Within HSE06 hybrid DFT, Hf3PtSe7Te (P3m1) (remark: doubtful: it includes the strain energy of another functional's geometry) is found to have a ΔH$_{f}$ of -1.3 eV/atom. Within PBE0@PBE, auric chloride (P2$_{1}$/c, #14) (external pressure of 8 GPa) is found to have a calculated min. direct gap of 2.959 eV.